LuBiO4 [I4_1/a] by HSE06 => theoretical least direct gap 2.32 eV, theoretical band gap with spin-orbit coupling 2.29 eV, theoretical least direct gap with spin-orbit coupling 2.33 eV
Ca3Co4P4 [I-43m] by r2SCAN+SOC => spin magnetisation 0.14 T
Ti3TaRh [C2/m] by r2SCAN => electrons per atom (filled shells, Ti 3d) 2.9, band centre from the Fermi level (filled shells, Ti 3d) -1.59 eV, electrons per atom (filled shells, Ta 5d) 4.2, band centre from the Fermi level (filled shells, Ta 5d) -1.74 eV, electrons per atom (filled shells, Rh 4d) 8.3, band centre from the Fermi level (filled shells, Rh 4d) -3.37 eV
ScZr4Zn5 [P4/mmm] by r2SCAN => field gradient Vzz (Sc) -1.16 ×10²¹ V/m², field gradient's asymmetry (Sc) 0.00, quadrupole coupling size (Sc) 6.16 MHz, highest NQR line (Sc) 1.32 MHz